Simulation summary

MACE-MPA-0 (machine-learned potential) run on Hf₂MoNi (P4/mmm, tetragonal) finished: modulus of rigidity (Hill average) = 55.83 GPa, E_Hill = 147.4 GPa, elastic stiffness constant C11 = 244.6 GPa, elastic stiffness constant C12 = 103.6 GPa, elastic stiffness constant C13 = 82.54 GPa, elastic stiffness constant C33 = 209.3 GPa
PBEsol run on La₂PdCuGe₂ (P6̄m2, hexagonal), external pressure of 1.5 GPa finished: density of states N(E) averaged over approximately EF ± 0.2 eV = 0.681 states/eV per atom
LDA run on MgZnIn (F4̄3m, cubic), constrained to the MgAuIn lattice finished: density of states N(E) averaged over approximately EF ± 0.2 eV = 0.335 states/eV per atom, mean carrier speed at the Fermi energy = 10.63 10⁵ m/s
MS-B86bl run on Cu₃Al (P6₃/mmc, hexagonal) (remark: doubtful: it includes the strain energy of another functional's geometry) finished: enthalpy of formation = -0.23 eV per atom [experiment: Cu3Al (phase not stated): formation enthalpy -16.8 kcal/mol (298 K)]
SCAN run on HfMnPtRh (F4̄3m, cubic) finished: density of states N(E) averaged over approximately EF ± 0.2 eV = 0.618 states/eV per atom, mean carrier speed at the Fermi energy = 5.496 10⁵ m/s, spin polarization near the Fermi level = -16.47 %, max. atomic spin moment ms = 4.185 μB
PET-MAD-S 1.6 (machine-learned potential) run on Pb₄C₃Ge (I4̄2m, tetragonal) finished: elastic stiffness constant C44 = 47.42 GPa, polycrystalline Poisson's ratio ν (Hill average) = 0.275, longitudinal sound speed in the polycrystalline material = 3.618 km s⁻¹, transverse wave speed cT in a polycrystalline solid = 2.014 km s⁻¹, Debye temperature derived from elastic moduli = 239.2 K
r2SCAN+D3(BJ) run on CsRbAg₂Se₂ (P4mm, tetragonal), constrained to the CsRbNa₂Se₂ lattice (remark: without LO-TO splitting) finished: maximum zone-center phonon frequency (no LO-TO splitting) = 119 cm-1
HSE06 run on Zr₄WCr (P4/mmm, tetragonal) finished: lowest optical-branch frequency at the BZ center (negative for an imaginary mode) = 49.24 cm-1
HSE06+D3(BJ) run on CdAl₂S₄ (R3̄m, rhombohedral) finished: theoretical direct gap Eg,dir = 2.650 eV [experiment: CdAl2S4 (tetragonal, I-4): band gap 4.2 eV (approximate)]
PET-MAD-S 1.6 (machine-learned potential) run on GaAl₆BN₈ (F4̄3m, cubic) (remark: without LO-TO splitting) finished: maximum zone-center phonon frequency (no LO-TO splitting) = 793 cm-1
MACE-MPA-0 (machine-learned potential) run on HfPdZn₂ (F4̄3m, cubic) finished: V/N = 16.3 Å3/atom
rVV10 run on W2OF8 (C2/m), +3.6% biaxial strain in the (001) plane, other dimensions held finished: lowest optical-branch frequency at the BZ center (negative for an imaginary mode) = 23.31 cm-1
PBEsol+SOC run on CrCo2Ni2 (C2/m) (remark: doubtful) finished: magnetic moment per atom = 0.45 μB per atom
r2SCAN run on LaTi₂Si₂N (I4/mmm, tetragonal) finished: direction-averaged Drude plasma frequency = 3.189 eV, in-plane Drude plasma frequency = 2.966 eV, Drude ħω_p (c-axis component) = 3.593 eV, direction-averaged ρλ = 15.83 10⁻¹⁶ Ω m², ρλ figure of merit for basal-plane transport = 16.85 10⁻¹⁶ Ω m², bulk resistivity × MFP, c direction = 14.12 10⁻¹⁶ Ω m²
SCAN+rVV10 run on In2SeBr3Cl (Fmm2) finished: formation energy referenced to the I4/mmm phases of In₂SeCl₄ and In₂SeBr₄ = 2.065 meV per atom
LDA run on Pb2HfTiO6 (R3) (remark: doubtful: it includes the strain energy of another functional's geometry) finished: enthalpy of formation = -2.66 eV per atom
r2SCAN+SOC run on LaTaNbRu₃ (I4/mmm, tetragonal) finished: density of states N(E) averaged over approximately EF ± 0.4 eV = 0.574 states/eV per atom
optPBE-vdW run on Zr₃Te₂ (I4/mmm, tetragonal) finished: bulk modulus K = 41 GPa
r2SCAN run on TiNbAu (P4/nmm, tetragonal) finished: bulk resistivity × MFP, c direction = 16.84 10⁻¹⁶ Ω m²
PET-MAD-S 1.6 (machine-learned potential) run on BaScCuTe₃ (Cmcm, orthorhombic) finished: lowest optical-branch frequency at the BZ center (negative for an imaginary mode) = 43.53 cm-1, orientation-averaged phonon thermal conductivity at 300 K = 1.739 W m-1 K-1, Tr(κL)/3 at 300 K with zero isotopic mass variance = 1.750 W m-1 K-1
r2SCAN run on CaPtAu₂ (P4/mmm, tetragonal) finished: ρλ figure of merit for basal-plane transport = 19.57 10⁻¹⁶ Ω m², bulk resistivity × MFP, c direction = 29.36 10⁻¹⁶ Ω m²
PBEsol run on Rb₂LiBi (Cmcm, orthorhombic) finished: V/N = 40.1 Å3/atom
PBEsol run on V₂Ag₃Au₅ (Amm2, orthorhombic) (remark: doubtful) finished: modulus of rigidity (Hill average) = 40.07 GPa, E_Hill = 110.4 GPa, max. atomic spin moment ms = 1.331 μB, polycrystalline Poisson's ratio ν (Hill average) = 0.378, longitudinal sound speed in the polycrystalline material = 3.755 km s⁻¹, transverse wave speed cT in a polycrystalline solid = 1.663 km s⁻¹
r2SCAN run on anti-CdI2-type Ti₂O, [112̄0], [11̄00] shear strain component = +1.5% finished: nearest-neighbor distance averaged over all atoms = 2.127 Å, minimum distance from O to its nearest neighbors = 2.127 Å, maximum first-shell O–neighbour separation r_max = 2.152 Å
LDA run on Te₂Se (R3m, rhombohedral), -2% (0001) biaxial strain finished: E_strained − E_unstrained = 5.518 meV per atom, average in-plane normal stress (+ tensile, − compressive) = -1.561 GPa
PBEsol run on HgSnBiP (I2₁2₁2₁, orthorhombic) finished: V/N = 30.4 Å3/atom
vdW-DF2 run on La₂CrMoO₈ (C2, monoclinic) finished: magnetic moment per atom = 0.16 μB per atom
HSE06 run on Ta₂MoGa (P4/mmm, tetragonal) finished: V/N = 16.5 Å3/atom
AM05 run on Mn₆InGaC₂ (Fm3̄m, cubic), +2% axial strain along [001] at fixed cross-section finished: magnetic moment per atom = 1.64 μB per atom
r2SCAN run on Sr₂AuCu (Fm3̄m, cubic) (remark: without LO-TO splitting) finished: maximum zone-center phonon frequency (no LO-TO splitting) = 133 cm-1
DD-RSH-CAM run on MgBeGe₂AsP₃ (P1, triclinic) finished: theoretical energy band gap = 1.70 eV
r2SCAN run on Na₂SrI₄ (C2/m, monoclinic) (remark: without LO-TO splitting) finished: maximum zone-center phonon frequency (no LO-TO splitting) = 158 cm-1